r²SCAN predicts that the (110) surface of Sc5Co4Sn (space group P4/mmm) (8.7 Å film) (remark: doubtful) has a largest single-site spin moment (m_max) of 1.497 Bohr magnetons.
BLYP gives rhombohedral Sr4IrO6 (strontium iridium oxide) (space group R-3c) a largest single-site spin moment (m_max) of 0.579 Bohr magnetons.
r2SCAN+rVV10 predicts that a neutral missing vanadium atom (Va_V) in tetragonal TiV2MoO10 (titanium vanadium molybdenum oxide) (space group P4) (cell size N_atoms = 28) (remark: doubtful: differences from other cells or methods may come from unequal k-meshes, smearings or other settings) has a largest single-site spin moment (m_max) of 0.410 Bohr magnetons.
GGA-PBEsol gives the (11-20) surface of YIr2O6 (space group P-31m) (7.8 Å film) (remark: not the ground state; doubtful: the cells may differ in a second way, such as a distortion that only some of them made, so their differences needn't come from the stated change) a largest single-site spin moment (m_max) of 0.089 Bohr magnetons.